{"formula": "WNbSe3Te", "sg": "P3m1", "case": "+2% biaxial strain in the (0001) plane", "xc": "rev-vdW-DF2", "out-of-plane strain normal to (0001) [%]": -0.888}
{"formula": "HgMg2SeTe2", "sg": "P3m1", "case": "+1.2% biaxial strain in the (0001) plane", "xc": "DFT (PBEsol)", "out-of-plane strain normal to (0001) [%]": -1.040}
{"formula": "rhombohedral LaAlO3", "sg": "R-3c", "case": "+2% biaxial strain in the (0001) plane", "xc": "DFT (PBEsol)", "out-of-plane strain normal to (0001) [%]": -0.916}
{"formula": "trigonal Ga4TeSeS2", "sg": "No. 156", "case": "+1.6% isotropic strain within the (0001) plane", "xc": "PBE+D3(BJ)", "out-of-plane strain normal to (0001) [%]": -0.980}
{"formula": "3R-GaSe", "case": "+2% isotropic strain within the (0001) plane", "xc": "PBE+D3(BJ)", "out-of-plane strain normal to (0001) [%]": -1.381}
{"formula": "trigonal Te", "sg": "No. 152", "case": "-1% isotropic strain within the (0001) plane", "xc": "DFT (PBE)", "out-of-plane strain normal to (0001) [%]": 0.630}
{"formula": "rhombohedral NiO (nickel oxide)", "sg": "No. 166", "case": "+1.5% isotropic strain within the (0001) plane", "xc": "DFT (PBE)", "remark": "doubtful", "out-of-plane strain normal to (0001) [%]": -1.890}
{"formula": "rhombohedral MgGeO3", "sg": "No. 155", "case": "+2.4% isotropic strain within the (0001) plane", "xc": "DFT (PBEsol)", "out-of-plane strain normal to (0001) [%]": -1.317}
{"formula": "alpha-quartz SiO2", "sg": "No. 154", "case": "+1% isotropic strain within the (0001) plane", "xc": "DFT (PBEsol)", "out-of-plane strain normal to (0001) [%]": -0.118}
{"formula": "α-Li3N", "case": "+2% isotropic strain within the (0001) plane", "xc": "DFT (PBE)", "out-of-plane strain normal to (0001) [%]": -0.198}
{"formula": "rhombohedral CdZn6Se3Te4", "sg": "No. 160", "case": "+3% isotropic strain within the (0001) plane", "xc": "r2SCAN meta-GGA", "out-of-plane strain normal to (0001) [%]": -1.786}
{"formula": "HfSSe", "sg": "P3m1", "case": "+1% biaxial strain in the (0001) plane", "xc": "PBE+D3(BJ)", "out-of-plane strain normal to (0001) [%]": -0.413}
{"formula": "1T-SnS2", "case": "-3.6% isotropic strain within the (0001) plane", "xc": "PBE+D3(BJ)", "out-of-plane strain normal to (0001) [%]": 2.886}
{"formula": "Co2PdNi4", "sg": "R-3m", "case": "-1.2% biaxial strain in the (0001) plane", "xc": "DFT (PBE)", "out-of-plane strain normal to (0001) [%]": 0.735}
{"formula": "rhombohedral SbFeO3", "sg": "No. 161", "case": "+0.5% isotropic strain within the (0001) plane", "xc": "DFT (PBEsol)", "out-of-plane strain normal to (0001) [%]": -0.131}
{"formula": "2H-ScCuO2", "sg": "P63/mmc", "case": "-1.6% biaxial strain in the (0001) plane", "xc": "DFT (PBE)", "out-of-plane strain normal to (0001) [%]": 0.860}
{"formula": "Al2AsSb", "sg": "P3m1", "case": "-2% biaxial strain in the (0001) plane", "xc": "r2SCAN meta-GGA", "out-of-plane strain normal to (0001) [%]": 0.887}
{"formula": "CuPt-ordered InP0.5As0.5", "case": "-2% isotropic strain within the (0001) plane", "xc": "DFT (PBEsol)", "out-of-plane strain normal to (0001) [%]": 1.256}
{"formula": "rhombohedral PdNi intermetallic", "sg": "No. 166", "case": "+1% isotropic strain within the (0001) plane", "xc": "DFT (PBEsol)", "out-of-plane strain normal to (0001) [%]": -0.732}
{"formula": "trigonal SiNb2N3", "sg": "No. 164", "case": "-1.2% isotropic strain within the (0001) plane", "xc": "DFT (PBE)", "out-of-plane strain normal to (0001) [%]": 0.611}
{"formula": "hexagonal PdNi3In2 intermetallic", "sg": "No. 187", "case": "-0.5% isotropic strain within the (0001) plane", "xc": "DFT (PBEsol)", "out-of-plane strain normal to (0001) [%]": 0.341}
{"formula": "rhombohedral ordered Hf0.4Ti0.6C", "sg": "No. 166", "case": "+0.5% isotropic strain within the (0001) plane", "xc": "DFT (PBE)", "out-of-plane strain normal to (0001) [%]": -0.282}
{"formula": "rhombohedral MgGeN2", "sg": "No. 160", "case": "-1% isotropic strain within the (0001) plane", "xc": "DFT (PBE)", "out-of-plane strain normal to (0001) [%]": 0.374}
{"formula": "Sc5Al2N7", "sg": "R-3m", "case": "+0.5% biaxial strain in the (0001) plane", "xc": "DFT (PBE)", "out-of-plane strain normal to (0001) [%]": -0.184}